Calculated properties

Task: estimate the r2SCAN result for MgCu₅S₅Se [P3m1] (+1.5% equibiaxial strain in (0001)).
Answer: out-of-plane strain normal to (0001) -1.460 %

Q: What does r2SCAN+rVV10 give for Ge₃Sc₂Se₃Te₃ [R3m] (+1.2% equibiaxial strain in (0001))?
A: The out-of-plane strain normal to (0001) is -1.288 %.